DFT results

At the r²SCAN level, GdTl3 (space group Pm-3m) shows a plasma energy of 5.47 eV, an rms band velocity at the Fermi level of 7.62 ×10⁵ m/s and a resistivity–mean free path product (ρλ) of 13.8 ×10⁻¹⁶ Ω m².

According to r²SCAN, MoSb2Se (space group P21/c) has a stiffness matrix element C46 of -4.8 GPa.

According to r2SCAN+U, Fe3(BO3)2 (space group Pnnm) has a first-order pressure coefficient of the electronic gap of -14.2 meV/GPa, a calculated change in band gap per unit volumetric strain of 2.04 eV, a calculated direct-gap volume deformation potential aV of 1.93 eV, a relative change in magnetic moment per unit volumetric strain, (dM/M)/(dV/V) of 0.06 and a bulk modulus of 143 GPa.

At the r2SCAN + SOC level, LiNbBr6 (space group R-3) shows a valence-band spin splitting of 0.00 meV, a coefficient α of the SOC-induced valence-band spin splitting of 0.00 eV Å, a CB spin splitting of 0.00 meV and a conduction-band spin-splitting coefficient α of 0.00 eV Å.

According to r²SCAN, Zr (zirconium) (space group P63/mmc) has a 4d orbital population per Zr atom (occupied states) of 3.1 and a centre of gravity of the occupied Zr 4d states with respect to the Fermi energy of -1.45 eV.

At the r²SCAN level, BaCu2Zn2As3 (space group Cmcm) shows a heat of formation of -0.5 eV atom⁻¹.

According to r²SCAN, Hf3TaZn2 (space group P4/mmm) (remark: metallic, and in good metals electrons carry most of the heat) has a B/G of 2.94, a speed of sound (longitudinal) of 3.88 km s⁻¹, a shear sound velocity of 1.88 km s⁻¹, a mean sound speed of 2.11 km s⁻¹, a Debye temperature TD of 237 K and a minimum lattice thermal conductivity κ_min of 0.60 W/mK.

According to r²SCAN, YAg3In2 (space group C2/m) has a ρ × λ (worst axis) of 31.0 ×10⁻¹⁶ Ω m².